DFT results

Ir$_{5}$RuCr$_{2}$ (I4/mmm, no. 139) by LDA => magnetic moment 0.23 μB/atom
ZrTaS$_{3}$Te (P3m1, no. 156) by r²SCAN+D3(BJ) => formation energy per atom -1.24 eV/atom